Computed values

MnPdTe (space group No. 62); DFT-r2SCAN; B$_0$ 76 GPa
Na$_3$BiSe$_3$ (space group No. 161); r2SCAN+rVV10; B$_0$ 27 GPa
Cd$_4$Sb$_3$As (space group No. 4); r2SCAN+rVV10; B$_0$ 52 GPa
La$_8$Pt$_3$Te$_5$ (space group No. 166); DFT-r2SCAN; B$_0$ 58 GPa
Pb$_2$ZrTiO$_6$ (space group No. 160); DFT-r2SCAN; B$_0$ 130 GPa [measured: PbZr0.5Ti0.5O3 (alloy): bulk modulus = 76 GPa (ceramic, sample possibly porous)]
InGa3Sb4 (space group I-42m); DFT-r2SCAN; B$_0$ 51 GPa
BiAlTeO$_6$ (space group No. 163); DFT-r2SCAN; B$_0$ 155 GPa
LiNbWO$_6$ (space group No. 146); DFT-r2SCAN; B$_0$ 91 GPa